First-principles data

According to HSE, orthorhombic Hg₂Ag₂RbF₇ in Immm, orthorhombic has a computed direct gap Eg^dir of 2.34 eV, a computed energy gap including spin-orbit interaction of 1.44 eV and a computed Eg^dir (with SOC) of 2.23 eV.
At the r²SCAN level, hexagonal Pt₂MgBa₃O₉ in P6₃/mmc, hexagonal shows an electric field gradient Vzz at Mg of 0.29 ×10²¹ V/m², a magnesium electric field gradient (EFG) asymmetry parameter of 0.00, a Mg quadrupolar coupling magnitude of 1.38 MHz and a highest nuclear quadrupole resonance frequency of magnesium of 0.414 MHz.